{"compound": "SrVP2O8", "space_group": "P-1, triclinic", "method": "r2SCAN+U shifted to the HSE06 gap", "n∞": 1.76, "clamped-ion dielectric permittivity ε(∞)": 3.10, "real refractive index (589 nm)": 1.80, "Δn (long-wavelength limit)": 0.180, "589 nm birefringence": 0.204, "Abbe no.": 25}
{"compound": "SnGa3Zn3", "space_group": "P63/mmc, hexagonal", "method": "DFT-r2SCAN", "formation energy per atom [eV atom⁻¹]": 0.13}
{"compound": "Au4Sb2Te3", "space_group": "C2/m, monoclinic", "method": "r2SCAN+rVV10", "electronic DOS at the Fermi energy [per eV per atom]": 0.45}
{"compound": "LiAcNbN3", "space_group": "C2/c", "method": "DFT-r2SCAN", "average QTAIM charge of Li [e]": 0.89, "average QTAIM charge of Ac [e]": 2.06, "average QTAIM charge of Nb [e]": 2.28, "average QTAIM charge of N [e]": -1.74}
{"compound": "NaNd2RuO6", "space_group": "P21/c", "method": "DFT-r2SCAN", "maximum sphere-projected spin moment ms without 4f moments [Bohr magnetons]": 1.59, "splitting between spin-up and spin-down bands averaged over the top 1 eV of filled states [eV]": 0.020, "avg. spin splitting (CBM to CBM + 1 eV) [eV]": 0.011, "E(best non-AM order) − E(best AM order) [meV per magnetic atom]": 0.5}
{"compound": "PuHgFrSe3", "space_group": "Cmcm, orthorhombic", "method": "r2SCAN+rVV10", "electron m* (∥ c) [mₑ]": 2.2, "me*[100] [mₑ]": 7.0}
{"compound": "Cu2Ge(PO4)2(OH)2·4H2O", "space_group": "P21/c, monoclinic", "method": "r2SCAN shifted to the HSE06 gap", "E_onset (direct absorption, α = 1/μm) [eV]": 5.20, "theoretical absorption threshold measured from the band-gap energy [eV]": 0.55, "E_onset (direct absorption, α = 10/μm) [eV]": 6.24, "α_dir(589 nm) [per μm]": 0.00, "η_max of an ideal 0.5 μm thick solar cell (direct transitions only) [%]": 0.0}
{"compound": "La6SbSe3S2", "space_group": "C2/m, monoclinic", "system": "Sb-121 Moessbauer spectrometry", "method": "r2SCAN+rVV10", "δ(Sb) relative to InSb [mm/s]": 1.12, "quadrupole coupling eQV_zz at the Sb site [mm/s]": -0.49, "electric field gradient (EFG) Vzz at antimony nuclei [×10²¹ V/m²]": 1.11, "electric field gradient asymmetry η at the antimony nucleus": 0.15}
{"compound": "Zr3FePd12", "space_group": "P4/mmm", "method": "DFT-r2SCAN", "mean atoms-in-molecules (AIM) basin volume for Zr [Å³]": 12.4, "mean atoms-in-molecules (AIM) basin volume for Fe [Å³]": 11.3, "mean atoms-in-molecules (AIM) basin volume for Pd [Å³]": 16.8}
{"compound": "AuW4Ta5", "space_group": "P4/mmm, tetragonal", "method": "DFT-r2SCAN", "interband contribution to ε2 at 3 eV": 18, "interband contribution to ε2 at 5 eV": 17}
{"compound": "TiSc3P4", "space_group": "Cmmm, orthorhombic", "method": "DFT-r2SCAN", "bare plasma frequency ωpl [eV]": 3.98, "Fermi velocity vF (rms) [×10⁵ m/s]": 6.41, "ρλ [×10⁻¹⁶ Ω m²]": 20.2, "smallest principal plasma frequency [eV]": 3.80, "ωp,max [eV]": 4.08, "ρ0λ along the best axis [×10⁻¹⁶ Ω m²]": 19.5}
{"compound": "Cu3HfSc2", "space_group": "Cmmm, orthorhombic", "method": "DFT-r2SCAN", "CIE 1976 lightness": 70, "color coordinate a*": 3, "colour coordinate b*": 9, "C*": 10}
{"compound": "Lu-123 (Cu3LuBa2O7)", "method": "DFT-HSE06", "theoretical Eg [eV]": 0.00}
{"compound": "RuCuSr2O6", "space_group": "I4/m, tetragonal", "method": "r2SCAN+U", "450 nm reflectance [%]": 29, "550 nm reflectance [%]": 30, "633 nm reflectance [%]": 27, "650 nm reflectance [%]": 28}
{"compound": "Sc7BBr12", "space_group": "R-3, rhombohedral", "method": "r2SCAN+rVV10", "conduction-band effective mass [mₑ]": 2.20}
{"compound": "KLiMg2Br6", "space_group": "C2/c", "method": "r2SCAN+rVV10 shifted to the HSE06 gap", "n∞": 1.66, "clamped-ion dielectric permittivity ε(∞)": 2.77, "real refractive index (589 nm)": 1.69, "Δn (long-wavelength limit)": 0.010, "589 nm birefringence": 0.010, "Abbe no.": 37}